Calculated properties

compound & case & functional & r(Mg-Si) (center to ligand) [Å] & θ(Si–Mg–Si) [deg] \\
\hline
gaseous Mg(SiMe3)2⁻ & doublet, anion of: bis(trimethylsilyl)magnesium & ωB97X-D3(BJ) & 2.646 & 108 \\